| Formula | Case | Theory | Remark | Total cross section for ionization by electron impact at 50 eV [Å²] | Total cross section for ionization by electron impact at 70 eV [Å²] | Total cross section for ionization by electron impact at 100 eV [Å²] | Total cross section for ionization by electron impact at 200 eV [Å²] | Total cross section for ionization by electron impact at 500 eV [Å²] | Total cross section for ionization by electron impact at 1000 eV [Å²] |
|---|---|---|---|---|---|---|---|---|---|
| gaseous MoCp(CO) | name: carbonyl(cyclopentadienyl)molybdenum | binary-encounter-Bethe (BEB) theory on Hartree-Fock orbitals with an ωB97M-V threshold | not checked against measurements; Hartree-Fock's electronic state may differ from DFT's; a ground state's spin is unsure | 18.3 | 19.3 | 18.9 | 15.1 | 8.93 | 5.44 |
| gaseous Si(tBu)Cl2 | name: (tert-butyl)dichlorosilicon | binary-encounter-Bethe (BEB) theory on Hartree-Fock orbitals with an ωB97M-V threshold | not checked against measurements | 18.3 | 19.3 | 18.7 | 14.5 | 8.39 | 5.04 |
| gaseous AlH(NMe3) | name: hydrido(trimethylamine)aluminium | binary-encounter-Bethe (BEB) theory on Hartree-Fock orbitals with an ωB97M-V threshold | not checked against measurements | 14.5 | 14.8 | 14.0 | 10.7 | 6.09 | 3.65 |
| gaseous TaF(OH) | name: fluoro(hydroxo)tantalum | binary-encounter-Bethe (BEB) theory on Hartree-Fock orbitals with an ωB97M-V threshold | not checked against measurements; Hartree-Fock's electronic state may differ from DFT's; a ground state's spin is unsure | 7.29 | 7.77 | 7.71 | 6.41 | 3.95 | 2.44 |
| gaseous SnEt | name: ethyltin | binary-encounter-Bethe (BEB) theory on Hartree-Fock orbitals with an ωB97M-V threshold | not checked against measurements | 10.7 | 10.6 | 9.83 | 7.28 | 4.06 | 2.41 |
| gaseous Hf(NCO)3 | name: tris(isocyanato)hafnium | binary-encounter-Bethe (BEB) theory on Hartree-Fock orbitals with an ωB97M-V threshold | not checked against measurements; Hartree-Fock's electronic state may differ from DFT's | 13.5 | 15.1 | 15.4 | 13.1 | 8.16 | 5.07 |
| gaseous Al(MeCp)Me2 | name: dimethyl(methylcyclopentadienyl)aluminium | binary-encounter-Bethe (BEB) theory on Hartree-Fock orbitals with an ωB97M-V threshold | not checked against measurements | 21.2 | 22.3 | 21.5 | 16.8 | 9.69 | 5.84 |
| gaseous Ru(CO)2(CNMe) | name: dicarbonyl(methyl isocyanide)ruthenium | binary-encounter-Bethe (BEB) theory on Hartree-Fock orbitals with an ωB97M-V threshold | not checked against measurements; Hartree-Fock's electronic state may differ from DFT's | 16.6 | 17.9 | 17.8 | 14.7 | 8.93 | 5.49 |
| gaseous HfMeF | name: fluoro(methyl)hafnium | binary-encounter-Bethe (BEB) theory on Hartree-Fock orbitals with an ωB97M-V threshold | not checked against measurements; Hartree-Fock's electronic state may differ from DFT's; the spin-orbit correction may lower a closed shell slightly too much | 8.73 | 8.99 | 8.63 | 6.83 | 4.05 | 2.47 |
| gaseous AlH(NHMe) | name: hydrido(methylamido)aluminium | binary-encounter-Bethe (BEB) theory on Hartree-Fock orbitals with an ωB97M-V threshold | not checked against measurements | 8.83 | 9.01 | 8.52 | 6.50 | 3.71 | 2.22 |
| gaseous Ti(NH2)(NMe2)2 | name: amidobis(dimethylamido)titanium | binary-encounter-Bethe (BEB) theory on Hartree-Fock orbitals with an ωB97M-V threshold | not checked against measurements; Hartree-Fock's electronic state may differ from DFT's | 20.6 | 22.0 | 21.5 | 17.3 | 10.2 | 6.23 |
| gaseous MoCpMe | name: (cyclopentadienyl)(methyl)molybdenum | binary-encounter-Bethe (BEB) theory on Hartree-Fock orbitals with an ωB97M-V threshold | not checked against measurements; Hartree-Fock's electronic state may differ from DFT's | 19.0 | 19.9 | 19.2 | 15.1 | 8.79 | 5.32 |
| gaseous Al(NEt2)2 | name: bis(diethylamido)aluminium | binary-encounter-Bethe (BEB) theory on Hartree-Fock orbitals with an ωB97M-V threshold | not checked against measurements | 27.2 | 28.8 | 28.0 | 22.1 | 12.9 | 7.77 |
| gaseous W(CO)5(NH3) | name: amminepentacarbonyltungsten | binary-encounter-Bethe (BEB) theory on Hartree-Fock orbitals with an ωB97M-V threshold | not checked against measurements; its ionization threshold is unsure; Hartree-Fock's electronic state may differ from DFT's | 19.7 | 21.6 | 21.7 | 18.1 | 11.1 | 6.87 |
| gaseous GaH2(AsH3) | name: (arsine)dihydridogallium | binary-encounter-Bethe (BEB) theory on Hartree-Fock orbitals with an ωB97M-V threshold | not checked against measurements | 9.28 | 9.30 | 8.67 | 6.59 | 3.87 | 2.39 |
| gaseous IrCp(CO)(PMe3) | name: carbonyl(cyclopentadienyl)(trimethylphosphine)iridium | binary-encounter-Bethe (BEB) theory on Hartree-Fock orbitals with an ωB97M-V threshold | not checked against measurements; Hartree-Fock's electronic state may differ from DFT's | 29.8 | 31.5 | 30.8 | 24.5 | 14.4 | 8.77 |
| gaseous RuCp(dmpd) | name: (cyclopentadienyl)(2,4-dimethylpentadienyl)ruthenium | binary-encounter-Bethe (BEB) theory on Hartree-Fock orbitals with an ωB97M-V threshold | not checked against measurements; Hartree-Fock's electronic state may differ from DFT's | 31.6 | 33.4 | 32.5 | 25.8 | 15.2 | 9.22 |
| gaseous Mo(NtBu)F | name: (tert-butylimido)fluoromolybdenum | binary-encounter-Bethe (BEB) theory on Hartree-Fock orbitals with an ωB97M-V threshold | not checked against measurements; Hartree-Fock's electronic state may differ from DFT's | 15.8 | 17.1 | 17.0 | 14.0 | 8.42 | 5.16 |
| gaseous InMe(OH2) | name: aqua(methyl)indium | binary-encounter-Bethe (BEB) theory on Hartree-Fock orbitals with an ωB97M-V threshold | not checked against measurements | 9.84 | 10.3 | 9.93 | 8.00 | 4.85 | 3.00 |
| gaseous Fe(CO)4(SMe2) | name: tetracarbonyl(dimethyl sulfide)iron | binary-encounter-Bethe (BEB) theory on Hartree-Fock orbitals with an ωB97M-V threshold | not checked against measurements; its ionization threshold is unsure; Hartree-Fock's electronic state may differ from DFT's | 18.5 | 20.8 | 21.4 | 18.4 | 11.6 | 7.23 |
| gaseous WCl3(NH2) | name: amidotrichlorotungsten | binary-encounter-Bethe (BEB) theory on Hartree-Fock orbitals with an ωB97M-V threshold | not checked against measurements; Hartree-Fock's electronic state may differ from DFT's | 15.0 | 15.8 | 15.4 | 12.1 | 7.09 | 4.29 |
| gaseous HfClBr2 | name: dibromochlorohafnium | binary-encounter-Bethe (BEB) theory on Hartree-Fock orbitals with an ωB97M-V threshold | not checked against measurements; Hartree-Fock's electronic state may differ from DFT's | 14.3 | 14.7 | 13.8 | 10.5 | 5.99 | 3.58 |
| gaseous InMe2(PH3) | name: dimethyl(phosphine)indium | binary-encounter-Bethe (BEB) theory on Hartree-Fock orbitals with an ωB97M-V threshold | not checked against measurements | 15.1 | 15.6 | 14.9 | 11.6 | 6.77 | 4.11 |
| gaseous RuCpEt(CO) | name: carbonyl(cyclopentadienyl)(ethyl)ruthenium | binary-encounter-Bethe (BEB) theory on Hartree-Fock orbitals with an ωB97M-V threshold | not checked against measurements; Hartree-Fock's electronic state may differ from DFT's | 22.4 | 23.9 | 23.6 | 19.1 | 11.4 | 6.94 |